First-principles data

crystal, system, functional, remark, electron barrier (interface that the polarization points away from) [eV], electron barrier (interface that the polarization points toward) [eV], hole barrier (interface that the polarization points away from) [eV], hole barrier (interface that the polarization points toward) [eV]
"shorted FeCAP made of (001)-oriented Pca21 Hf0.5Zr0.5O2 and (111)-oriented, titanium-terminated TiN electrodes", "8 cation planes thick, ordered alloy, rock-salt TiN strained to fit the film, abrupt single-domain model, polarization counted from cubic fluorite, with Nb in place of all the outermost cations and 1/2 O added for each outermost cation at its top interface, polarized toward the top interface", PBEsol with a finer k-mesh on r2SCAN+rVV10 geometries, the same calculation in HSE06 missed its lab check, 0.80, 1.14, 3.25, 2.91